orthorhombic AgInS2(010) surface, thickness t = 8.2 Å; WC; ionization potential (IP): 5.9 eV
Na2CuF4(010) surface (P2_1/c, monoclinic), thickness t = 4.6 Å; PBE+D4; ionization potential (IP): 5.9 eV
Zn3SSe2 (P63mc), (10-10) surface, 10.3 Å film; RPBE+U; ionization potential (IP): 5.8 eV
Nb2SeS3Br4 (Cm), sheet, 1 layer; r2SCAN+D3(BJ); ionization potential (IP): 5.8 eV
InAs(001) surface (Pa-3, cubic), thickness t = 11.3 Å; DFT (PBEsol); ionization potential (IP): 4.8 eV; vs experimental value: InAs (F-43m): ionisation energy = 5.31 eV (photothreshold)
GaAlSb2(010) surface (Pmc2_1, orthorhombic), thickness t = 22.5 Å; DFT (PBEsol); ionization potential (IP): 4.6 eV
Sc2Sb2S3Te3 (Cm), sheet, 2 layers; DFT-LDA; ionization potential (IP): 5.2 eV
4H-SnS2, sheet, 4 ML; PBE+D3(BJ) (remark: doubtful); ionization potential (IP): 6.6 eV; vs experimental value: SnS2 (P-3m1): ionisation energy = 6.44 eV (single crystal, 300 K, slight surface contamination, possible band bending, XPS)
CuPt-ordered InGaSb2(11-20) surface (R3m, rhombohedral), thickness t = 8.9 Å; DFT (PBEsol); ionization potential (IP): 4.6 eV
HfZrS4 (C2/m, monoclinic), sheet, 1-layer slab; DFT-LDA; ionization potential (IP): 6.5 eV
Ga2TeSe (R3m, rhombohedral), sheet, 3 ML; PBEsol+D3 (remark: doubtful); ionization potential (IP): 5.2 eV
In2Ga2Se3Te, sheet; DFT (PBE) (remark: doubtful); ionization potential (IP): 5.2 eV
wolframite InTaO4(010) surface, thickness t = 11.6 Å; optB86b-vdW; ionization potential (IP): 7.2 eV
Zn2SeTe(11-20) surface (P3m1, trigonal), thickness t = 6.3 Å; DFT-LDA; ionization potential (IP): 5.9 eV
Sn3S2Se4 (C2/m, monoclinic), sheet, 1-layer slab; DFT (PBE); ionization potential (IP): 6.2 eV
In2AlAs2Sb(100) surface (Imm2, orthorhombic), thickness t = 6.5 Å; HSE06+D3(BJ); ionization potential (IP): 5.3 eV
GaAlPSb(11-20) surface (P3m1, trigonal), thickness t = 8.2 Å; HSE06 hybrid DFT; ionization potential (IP): 5.4 eV
Al5PAs3Sb(11-20) surface (R3m, rhombohedral), thickness t = 8.1 Å; DFT-LDA; ionization potential (IP): 5.2 eV
Na2Ag3Cl5(010) surface (C2/m, monoclinic), thickness t = 3.9 Å; r2SCAN meta-GGA; ionization potential (IP): 5.9 eV
zinc-blende BN(110) surface, thickness t = 7.7 Å; r2SCAN meta-GGA; ionization potential (IP): 6.8 eV
B1 MgO(110) surface, thickness t = 22.3 Å; PBE+D3(BJ); ionization potential (IP): 4.8 eV; vs experimental value: MgO (Fm-3m): ionisation energy = 6.7 eV (MIES)
chalcopyrite CdGeP2(110) surface (I-42d, tetragonal), thickness t = 8.1 Å; DFT (PBE); ionization potential (IP): 5.3 eV
WSSe (R3m), sheet, 1 layer; revPBE (remark: doubtful); ionization potential (IP): 4.9 eV
zinc-blende SiGe(110) surface (F-43m, cubic), 11.8-Å-thick slab passivated with hydrogen; HSE06@PBE; ionization potential (IP): 4.8 eV